Calculated properties

PBEsol ΔSCF on r2SCAN+rVV10 geometries predicts that an N atom (in C16H42N4Zr; bonded to H, 2 C and Zr; donating an H bond to O) of reacted Zr(NEt2)4 (turned into C16H42N4Zr (with H2 from the slab, on O)) on (101) face of alpha-cristobalite SiO₂ carrying 4.9 hydroxyls per square nanometre as single silanols (adsorption density 0.61 nm⁻²) (remark: not checked against measurements; other products may be lower) has a core-level N 1s binding-energy shift (relative to N bonded to 2 C and Zr in gaseous Zr(NEt2)4) of 2.40 eV.